Computed values

Q: What does r2SCAN give for NaBi2InO6 [P21]?
A: The cell volume per atom is 13.6 A^3/atom.